Simulation summary

A neutral Na-on-Ag antisite in NaAgClBr (R3m) (28-atom cell, from the pure elements) was studied in PET-OMat-S (machine-learned potential), where its formation energy equals -2.67 eV.